Simulation summary

* gas-phase dissociation Hf(OMe)4(SMe2)⁻ (in loosely held pieces) → Hf(OMe)4⁻ + Me2S: ωB97M-V//ωB97X-D3(BJ) (remark: not checked against measurements) dissociation energy at 0 K 1.26 eV